First-principles data

According to harmonic transition-state theory on rev-vdW-DF2, the reaction Ni(CH3C(O)CHC(CH2)O)(acac)* → Ni(acac)* + CH3C(O)CHC(CH2)O* on Si-terminated NiSi2(111) (acac: acetylacetonate) (remark: this method missed its lab check on barriers; the barrier may be too low, as DFT didn't follow the whole path; the barrier may be far too high, as the path may not begin at the reactant's lowest pose) has a log10 of the forward rate constant in s⁻¹ (200 °C) of 6.0, a log10 of the forward rate constant in s⁻¹ (300 °C) of 7.4, a log10 of the forward rate constant in s⁻¹ (400 °C) of 8.3 and a log10 of the backward rate constant in s⁻¹ (300 °C, per site at unit coverages) of 1.3.

According to r²SCAN, an O atom (bonded to 2 In, 1 Ga and 1 Zn; 2.72 Å from the defect) at an O vacancy holding one H (charge -1; as H on metal; the missing O was bonded to 3 In and 1 Zn; nearest metals Zn at 1.6 Å, In at 2.0 Å, In at 2.3 Å, In at 2.5 Å and Ga at 3.6 Å) in amorphous InGaZnO₄ (a-InGaZnO₄) (remark: not checked against measurements; a learned potential made the glass; metals trap two of the electrons, and in HSE06 such forms are almost never as stable as charge +1; without the cell's charged background, about 0.2 eV higher per unit of positive charge; with the core hole its sign may differ) has an initial-state O 1s binding-energy shift (relative to its element's mean in the defect-free film) of -0.09 eV and an initial-state O 1s binding-energy shift (relative to the same atom without the defect) of 0.24 eV.

According to ωB97M-V//ωB97X-D3(BJ), the gas-phase dissociative electron attachment e⁻ + TiCl3(StBu) → TiCl2(StBu) + Cl⁻ (remark: not checked against measurements) has a thermochemical threshold energy at 0 K of 0.13 eV.

According to PBEsol ΔSCF on r2SCAN+rVV10 geometries, an N atom (in C4H14N3Zr; bonded to 2 H and Zr; accepting an H bond from O) of the adsorbed product of the step O-Zr(NMe2)3* + NH3 → O-Zr(NH2)(NMe2)2* + HNMe2 (earlier: Zr(NMe2)4 binds at O-H and loses NMe2 as HNMe2) on (101) surface of α-cristobalite SiO₂ with a single-silanol density of 4.9 nm⁻² (at a coverage of 0.61/nm²) (remark: not checked against measurements; the product may have lower forms) has a core-level N 1s binding-energy shift (relative to N bonded to 3 H in gaseous NH3) of -2.16 eV.

According to LAK on r2SCAN geometries, an In atom (neighbours O at 2.16, 2.16, 2.22 and 2.34 Å; H at 1.74 Å; nearest metal In at 3.15 Å; 1.74 Å from the defect) at an O vacancy holding one H (charge +1; as H on metal; the missing O was bonded to 1 In and 2 Ga; nearest metals In at 1.9 Å, Ga at 2.4 Å, Ga at 2.7 Å, Zn at 3.2 Å and Zn at 3.3 Å) in non-crystalline In–Ga–Zn oxide with [In]:[Ga]:[Zn] = 2:1:1 (remark: such values missed their lab check, which had only other elements; a learned potential made the glass) has a quadrupole coupling C_Q of ¹¹⁵In of -398 MHz and a field-gradient asymmetry η of 0.58.

According to RPBE-D3//r2SCAN+rVV10, HBr/bixbyite-In₂O₃(111) (clean surface) (coverage 0.56 per nm², reacted: split into Br (on In) and H (on O), 1 Br-H bond opened) (remark: not checked against measurements; other products may be lower) has a reactive adsorption energy from the gas (negative if exothermic) of -2.54 eV.

At the DD-PBE0 on HSE06 geometries level, the hydrogen–vacancy complex (Hᵢ–V_Ga) in zincblende GaAs (charge -1, spin 1/2, about Cs symmetry, nucleus: Ga with 4 As at 2.43 to 2.48 Å, 2.43 Å from the atom with the most spin, mean of 2 alike) (remark: probably depends on the cell's size) shows a net spin on the atom (in its Voronoi cell) of 0.008 electrons.

At the r2SCAN on HSE06 geometries level, Cr on Hf's site in monoclinic HfO2 (P21/c) (charge -1, spin 3/2, about C1 symmetry, nucleus: O with 1 Cr at 2.09 Å and 3 Hf at 2.13 to 2.24 Å, 2.09 Å from the atom with the most spin) shows a quadrupole coupling eQVzz/h of ¹⁷O of -1.81 MHz and a net spin on the atom (in its Voronoi cell) of 0.011 electrons.